r2SCAN, quasi-harmonic to first order predicts that CaCuPt2O6 [Cmmm] has a mean linear thermal expansion coefficient at 300 K from r2SCAN of 5.2 ppm/°C, a mean linear CTE (300–1000 K, r2SCAN) of 6.6 ppm/°C, a thermodynamic Gruneisen parameter γ_th at T = 300 K from the r2SCAN meta-GGA of 1.11 and an isochoric temperature derivative of pressure at 300 K from r2SCAN of 2.97 MPa/K.